crystal; symmetry; case; theory; remark; result
grattarolaite (Fe3PO7); -; -1.2% biaxial strain in the (0001) plane; PET-OMat-S (machine-learned potential); not the ground state; "ΔE vs. the undeformed cell 1.829 meV/atom; direction-averaged in-plane stress σip (positive for tension) -2.026 GPa"
TaWO5; #38; +3% biaxial strain in the (100) plane; DFT-PBEsol; doubtful; ΔE vs. the undeformed cell 40.73 meV/atom
Cd6S3Se2Te; Cm; +1% uniaxial strain along [100], other dimensions held; DFT (LDA); -; "ΔE vs. the undeformed cell 0.512 meV/atom; longitudinal stress in uniaxial tension (+) or compression (−) 0.851 GPa"
Li2CuW2O8; P-1; +3% uniaxial strain along [100], other dimensions held; PET-OMat-S (machine-learned potential); -; "ΔE vs. the undeformed cell 5.697 meV/atom; longitudinal stress in uniaxial tension (+) or compression (−) 5.199 GPa"
Ta2W2Mo3; #12; -2.4% biaxial strain in the (001) plane, other dimensions held; PET-OMat-S (machine-learned potential); -; "ΔE vs. the undeformed cell 35.27 meV/atom; direction-averaged in-plane stress σip (positive for tension) -15.21 GPa"
TiMoSe2S2; P-6m2; -3% biaxial strain in the (0001) plane, other dimensions held; GFN1-xTB (tight binding); doubtful: it relaxed to a cell whose proportions differ from the given one's by over 8%; "ΔE vs. the undeformed cell 17.07 meV/atom; direction-averaged in-plane stress σip (positive for tension) -5.249 GPa"
Co2AgPd; P2/m; +0.5% uniaxial strain along [001]; PET-OMat-S (machine-learned potential); -; "ΔE vs. the undeformed cell 0.165 meV/atom; longitudinal stress in uniaxial tension (+) or compression (−) 0.769 GPa"
Fe3NiB2; Fmm2; -1% biaxial strain in the (001) plane; PET-OMat-S (machine-learned potential); -; "ΔE vs. the undeformed cell 2.304 meV/atom; direction-averaged in-plane stress σip (positive for tension) -4.159 GPa"
Ba2ZrTaO6; #123; +1% uniaxial strain along [100]; MACE-MPA-0 (machine-learned potential); -; "ΔE vs. the undeformed cell 1.075 meV/atom; longitudinal stress in uniaxial tension (+) or compression (−) 2.292 GPa"
Sr3Hf3Al16; #12; -3% biaxial strain in the (001) plane; DFT-PBE; doubtful; ΔE vs. the undeformed cell 17.12 meV/atom
NbWO4; Cmmm; -1.6% uniaxial strain along [100]; DFT-PBEsol; -; "ΔE vs. the undeformed cell 5.434 meV/atom; longitudinal stress in uniaxial tension (+) or compression (−) -9.840 GPa"
Al3NPAs; #156; -1% biaxial strain in the (0001) plane; DFT-r2SCAN; -; "ΔE vs. the undeformed cell 2.370 meV/atom; direction-averaged in-plane stress σip (positive for tension) -2.130 GPa"